First-principles data

According to DFT-PBEsol, rhombohedral IrCuNi$_{2}$Al$_{4}$ [R$\bar{3}$m] has a formation energy of -0.6 eV per atom.
According to PET-OMAD-S (machine-learned potential), tetragonal Li$_{3}$MgAl$_{4}$ [P$\bar{4}$m2] has a formation energy of -0.1 eV per atom.
According to AM05, tetragonal PbCaSn$_{2}$O$_{6}$ [P4/mmm] has a formation energy of -1.7 eV per atom.
At the DFT (r2SCAN) level, Ba4Co2AuZn [P-6m2] shows a formation energy of 0.0 eV per atom.
According to SevenNet-0 (machine-learned potential), PbMgSSe [R3m] (R3m order with 25% unlike pairs) has a formation energy of -0.9 eV per atom.
At the hybrid DFT (HSE06) level, trigonal RbKAg$_{2}$Te$_{2}$ [P$\bar{3}$m1] shows a formation energy of -0.8 eV per atom.
At the MS-B86bl level, trigonal MgCd$_{4}$Zn$_{3}$S$_{8}$ [P3m1] (remark: doubtful: it includes the strain energy of another functional's geometry) shows a formation energy of -0.7 eV per atom.
According to PET-OMat-S (machine-learned potential), tetragonal La$_{2}$Pd$_{4}$As$_{3}$Sb [P$\bar{4}$m2] has a formation energy of -0.9 eV per atom.
At the GAM level, Pt4FeZr [F-43m] shows a formation energy of -0.3 eV per atom.
At the RPA@r²SCAN level, hexagonal Li$_{5}$Si [P$\bar{6}$2m] shows a formation energy of -0.2 eV per atom.
At the PET-MAD-S 1.6+D3(BJ) (machine-learned potential) level, Hg2PbTe3 [Cmc21] shows a formation energy of -0.2 eV per atom.
At the DFT-PBEsol level, trigonal Pb$_{5}$ZnSe$_{5}$Te [P3] shows a formation energy of -0.4 eV per atom.
According to MACE-MPA-0 (machine-learned potential), Fe3Ir4 [I4/mmm] has a formation energy of 0.0 eV per atom.
According to DFT-PBEsol, Sn2Sb2O7 [C2/m] has a formation energy of -1.3 eV per atom.
According to BLYP, triclinic Li$_{2}$YScTe$_{4}$ [P$\bar{1}$] (remark: doubtful: it includes the strain energy of another functional's geometry) has a formation energy of -1.3 eV per atom.
According to DFT (r2SCAN), Pb6SSeTe4 [Cm] has a formation energy of -0.6 eV per atom.
At the DFT-PBEsol level, trigonal Au$_{4}$Ga$_{3}$Sb$_{3}$ [P3m1] shows a formation energy of -0.1 eV per atom.
At the HSE06+D3(BJ) level, Hf2NbTe6 [P-31m] (P-31m order with 33% unlike pairs) (remark: doubtful: it includes the strain energy of another functional's geometry) shows a formation energy of -0.8 eV per atom.
According to DFT (r2SCAN), monoclinic Rb$_{2}$CaMn$_{2}$Te$_{4}$ [C2/m] has a formation energy of -1.2 eV per atom.
According to revTPSS, cubic In$_{2}$Ga$_{2}$PAs$_{3}$ [F$\bar{4}$3m] (remark: doubtful: it includes the strain energy of another functional's geometry) has a formation energy of -0.2 eV per atom.
According to r²SCAN+D3(BJ), trigonal ZrMo$_{3}$S$_{6}$Te$_{2}$ [P3m1] has a formation energy of -0.9 eV per atom.
According to DFT-PBEsol, monoclinic Au$_{8}$AgSn$_{2}$ [C2/m] has a formation energy of -0.1 eV per atom.
According to vdW-DF3-opt2, monoclinic Pd$_{8}$Si$_{2}$Bi [C2/m] (remark: doubtful: it includes the strain energy of another functional's geometry) has a formation energy of -0.5 eV per atom.
According to r²SCAN+rVV10, CoWS2Se2 [P-3m1] has a formation energy of -0.4 eV per atom.